Calculated properties

compound & space group & case & functional & perpendicular strain ε$_{⊥}$ along the (0001) normal [%] \\
\hline
MgInAlO$_{4}$ & R3m & (0001) biaxial strain, ε = +0.8% & GGA-PBEsol & -0.682 \\
B$_{7}$N$_{4}$P$_{3}$ & R3m & (0001) biaxial strain, ε = -0.75% & GGA-PBEsol & 0.270 \\
InGaPAs & R3m & (0001) biaxial strain, ε = -0.5% & GGA-PBE & 0.245 \\
ScGe$_{2}$SbTe$_{5}$ & P3m1 & (0001) biaxial strain, ε = +0.5% & rev-vdW-DF2 & -0.429 \\
WSSe & R3m & (0001) biaxial strain, ε = +0.75% & PBE+D3(BJ) & -0.392 \\
Ni$_{7}$Si$_{4}$ & P$\bar{6}$m2 & (0001) biaxial strain, ε = +0.5% & GGA-PBEsol & -0.299 \\
WMoN$_{2}$ & P$\bar{3}$m1 & (0001) biaxial strain, ε = +1% & GGA-PBE & -0.626 \\
ZrSiC2 & P3m1 & +1% biaxial strain in the (0001) plane & GGA-PBEsol & -0.643 \\
GaAlO3 & R-3 & -0.75% biaxial strain in the (0001) plane & GGA-PBE & 0.443 \\
Sn2S3Te & P3m1 & +2.4% biaxial strain in the (0001) plane & PBE+D3(BJ) & -2.032 \\
Ge$_{2}$SbGaTe$_{5}$ & P3m1 & (0001) biaxial strain, ε = +0.5% & rev-vdW-DF2 & -0.586 \\
WMo$_{2}$ & P$\bar{3}$m1 & (0001) biaxial strain, ε = -0.5% & r²SCAN & 0.449 \\
SnBi$_{4}$Te$_{7}$ & P$\bar{3}$m1 & (0001) biaxial strain, ε = +1.2% & rev-vdW-DF2 & -1.344 \\
high quartz (silicon dioxide) & - & (0001) biaxial strain, ε = -1.2% & GGA-PBEsol & 1.413 \\
hexagonal lanthanum(III) bromide & P6$_{3}$/m & (0001) biaxial strain, ε = +2.4% & GGA-PBEsol & -2.225 \\
Al$_{2}$InGaO$_{6}$ & R3 & (0001) biaxial strain, ε = -2% & GGA-PBE & 1.308 \\
ScInGa2O6 & R3 & -1.5% biaxial strain in the (0001) plane & r²SCAN & 1.333 \\
LuLaRu$_{6}$Si$_{4}$ & P6/mmm & (0001) biaxial strain, ε = -2% & r²SCAN & 1.707 \\
Al$_{6}$P$_{5}$N & P31m & (0001) biaxial strain, ε = -1.2% & GGA-PBEsol & 0.640 \\
Hf$_{2}$Zr$_{2}$C$_{3}$N & R$\bar{3}$m & (0001) biaxial strain, ε = -0.5% & r²SCAN & 0.252 \\
Hf$_{4}$ZrNbN$_{6}$ & P3m1 & (0001) biaxial strain, ε = +3% & r²SCAN & -2.664 \\
TaTi$_{4}$C$_{5}$ & R$\bar{3}$m & (0001) biaxial strain, ε = +1.5% & GGA-PBEsol & -0.868 \\
GeSiCSn & R3m & -3% biaxial strain in the (0001) plane & GGA-PBE & 1.101 \\
Al$_{5}$InSb$_{6}$ & P31m & (0001) biaxial strain, ε = +2% & DFT-LDA & -0.960 \\